Calculated properties

With HSE06, we obtain for Ti2ZnPb (P4/mmm) (on the lattice of Ti2ZnGa) (remark: without LO-TO splitting) a highest phonon wavenumber at q = 0 (without LO–TO splitting) of 345 cm-1. With r²SCAN, we obtain for NiCoGa2 (P4/mmm) a mean atomic volume of 12 Å³/atom. With TASK, we obtain for In2SbAsS6 (Pmn21) (remark: doubtful) an average electron effective mass of 0.50 m0. With LDA, we obtain for TaWV2Ge2 (P4mm) a density of states N(E) averaged over approximately EF ± 0.2 eV of 0.698 states/eV per atom.